Computed values

When La3YAl4O12 in No. 229 is calculated with DFT (r2SCAN) (remark: doubtful: the cell and its end members may not have kept one structure), the formation energy referenced to the Pm-3m phases of LaAlO3 and YAlO3 is 4.438 meV per atom.

When LaYAl2O6 in No. 123 is calculated with PBE0+D3(BJ) (remark: doubtful: it includes the strain energy of another functional's geometry), the formation energy referenced to the Pm-3m phases of LaAlO3 and YAlO3 is 4.955 meV per atom.